{"compound": "Pt2ZnGa2", "system": "(100) film, about 14 Å thick (on the ordered crystal's own axes), with In for the outermost Ga", "method": "DFT (r2SCAN)", "mean density of states in a window of roughly ±0.2 eV centred on EF [states/eV per atom]": 0.341}
{"compound": "L12 Pd3V", "method": "BEEF-vdW", "mean density of states in a window of roughly ±0.2 eV centred on EF [states/eV per atom]": 1.222, "average band velocity magnitude at EF [10⁵ m/s]": 2.150, "spin polarisation near the Fermi level [%]": 87.48, "highest spin magnetic moment among all atomic sites [μB]": 1.420}
{"compound": "SrIrCoSi2", "space_group": "I-4m2", "method": "DFT (r2SCAN)", "mean density of states in a window of roughly ±0.2 eV centred on EF [states/eV per atom]": 0.288}
{"compound": "SnPdSe2", "space_group": "R-3m", "method": "SCAN+rVV10", "mean density of states in a window of roughly ±0.2 eV centred on EF [states/eV per atom]": 0.579, "average band velocity magnitude at EF [10⁵ m/s]": 7.079}